crystal  case  functional  remark  E_ads of the molecule (negative = bound) [eV]
amorphous Al2O3 with 7.2 OH per nm²  Mo(C6H6)2 adsorbed on a full inhibitor layer of (dimethylamino)trimethylsilane (bound by SiMe3(NMe2) + H* → SiC3H9* + C2H7N; 2.7 per nm²), 1.11 nm² cell  rev-vdW-DF2//r2SCAN+rVV10  not checked against measurements; a structure isn't fully relaxed; one patch of a glass that a learned potential made; the slab has a lower form  -0.54
clean TiN(100) surface  tricarbonyl(trimethylenemethane)ruthenium adsorbed on a full inhibitor layer of butanethiol (bound by BuSH → C4H9S* + ½ H2; 5.6 per nm²), less one molecule per cell,, 1.78 nm² surface unit cell  optB88-vdW//r2SCAN+rVV10  not checked against measurements; the reference layer relaxed to a lower form  -0.60
a-SiO2 (4.1 OH/nm²)  bis(ethylcyclopentadienyl)ruthenium adsorbed on a full inhibitor layer of tris(dimethylamino)(methyl)silane (bound by SiMe(NMe2)3 + H* → SiC5H15N2* + C2H7N; 1.4 per nm²), 1.45 nm² surface unit cell  HSE06-D3(BJ)//r2SCAN+rVV10  not checked against measurements; one patch of a glass that a learned potential made; the slab has a lower form  -0.96
amorphous Si3N4 with 4.3 NH2 and 4.3 NH per nm²  tetrakis(dimethylamido)molybdenum adsorbed on a full inhibitor layer of acetylacetone (enol) (bound by Hacac + NH2* → C5H7O2* + NH3; 3.4 per nm²), less one molecule per cell,, 1.16 nm² cell  r2SCAN+rVV10  not checked against measurements; one patch of a glass that a learned potential made; the slab has a lower form  -1.03
bare Cu(111) slab  (2,4-dimethylpentadienyl)(ethylcyclopentadienyl)ruthenium adsorbed, 0.88 nm² surface unit cell  RPBE//r2SCAN+rVV10  not checked against measurements; crowded by its periodic images  0.52
a-HfO2 (6.7 OH/nm²)  tetrakis(tert-butoxo)hafnium adsorbed on a full inhibitor layer of butanethiol (bound by BuSH + OH* → C4H9S* + H2O; 3.3 per nm²), less one molecule per cell,, 1.19 nm² surface unit cell  ωB97M-V//r2SCAN+rVV10  not checked against measurements; crowded by its periodic images; one patch of a glass that a learned potential made  -1.24
bare W(110) slab  bis(tert-butylimido)bis(dimethylamido)molybdenum adsorbed on a full inhibitor layer of butanethiol (bound by BuSH → C4H9* + S* + ½ H2; 2.7 per nm²), 1.48 nm² surface unit cell  optB88-vdW//r2SCAN+rVV10  not checked against measurements; the inhibitors move aside, over an unknown barrier  -1.13
native copper oxide modeled as Cu2O(100) with 5.6 bridging OH nm⁻²  trichloro(cyclopentadienyl)hafnium adsorbed, 1.43 nm² surface unit cell  r2SCAN+rVV10  not checked against measurements; includes a rearrangement of the surface  -1.49
bare Mo(110) slab  H2O adsorbed on a full inhibitor layer of bis(dimethylamino)dimethylsilane (bound by SiMe2(NMe2)2 → SiC6H17N2* + ½ H2; 2.0 per nm²), 1.54 nm² surface unit cell  rev-vdW-DF2//r2SCAN+rVV10  r2SCAN+rVV10 missed its lab check on layers' densities and losses; includes a rearrangement of the surface  -0.22
bare Ru(0001)  dichlorobis(cyclopentadienyl)hafnium adsorbed on a full inhibitor layer of aniline (bound by aniline → C6H6N* + ½ H2; 1.9 per nm²), 1.57 nm² cell  r2SCAN+rVV10  not checked against measurements  -1.05
hydroxylated monoclinic ZrO2(-111) facet bearing 4.5 bridging OH groups per square nanometer  HfCl4 adsorbed on a full inhibitor layer of (dimethylamino)trimethylsilane (bound by SiMe3(NMe2) + H* → SiC3H9* + C2H7N; 3.0 per nm²), less one molecule per cell,, 1.33 nm² surface unit cell  rev-vdW-DF2//r2SCAN+rVV10  not checked against measurements; includes a rearrangement of the surface  -1.73
Si0.5Ge0.5(100)-(2×1), with one Cl on each dimer atom  BCl3 adsorbed, 1.22 nm² cell  ωB97M-V//r2SCAN+rVV10  not checked against measurements; one random arrangement of the alloy  -0.29
W native oxide, modeled as a-WO3 with 4.1 OH/nm²  Hf(NO3)4 adsorbed, 1.46 nm² surface unit cell  rev-vdW-DF2//r2SCAN+rVV10  not checked against measurements; one patch of a glass that a learned potential made  -1.20
OH/H-terminated Si(100)-(2×1) (one of each per dimer, all OH on the same side of the dimer row)  bis(ethylcyclopentadienyl)ruthenium adsorbed on a full inhibitor layer of (dimethylamino)trimethylsilane (bound by SiMe3(NMe2) + H* → SiC3H9* + C2H7N; 3.4 per nm²), less one molecule per cell,, 1.18 nm² surface unit cell  optB88-vdW//r2SCAN+rVV10  not checked against measurements  -1.26
amorphous TiO2 with 4.1 OH per nm²  tetrakis(dimethylamido)hafnium adsorbed on a full inhibitor layer of ethanol (bound by EtOH + OH* → C2H5O* + H2O; 4.1 per nm²), less one molecule per cell,, 1.46 nm² cell  rev-vdW-DF2//r2SCAN+rVV10  not checked against measurements; one patch of a glass that a learned potential made  -1.35
amorphous Ta2O5 with 4.7 OH per nm²  tricarbonyl(trimethylenemethane)ruthenium adsorbed on a full inhibitor layer of ethanol (bound by EtOH + OH* → C2H5O* + H2O; 4.7 per nm²), 1.27 nm² cell  HSE06-D3(BJ)//r2SCAN+rVV10  not checked against measurements; one patch of a glass that a learned potential made; the slab has a lower form  -0.55
bare Pnma-NiSi(010) (b < a, c)  tricarbonyl(trimethylenemethane)ruthenium adsorbed, 1.13 nm² surface unit cell  optB88-vdW//r2SCAN+rVV10  not checked against measurements; a lower, reacted state exists; the adsorbed molecule has a nearly broken bond; the slab has a lower form  -1.59